compound & functional & result \\
\hline
W in place of one Si atom 4.2 Å below the Si-terminated TaSi2(10-12) surface & rev-vdW-DF2 & W height above the topmost atoms of the clean surface -3.96 Å; shift of W from its lattice site 0.25 Å; shortest W–Si distance 2.59 Å; shortest W–Ta distance 2.63 Å; AIM atomic charge q_W -0.10 e; largest atomic displacement in the host lattice 0.23 Å \\
W in place of one Pd atom 3.9 Å below the Pd(100) surface & rev-vdW-DF2 & W height above the topmost atoms of the clean surface -3.87 Å; shift of W from its lattice site 0.01 Å; shortest W–Pd distance 2.71 Å; AIM atomic charge q_W 1.17 e; largest atomic displacement in the host lattice 0.05 Å \\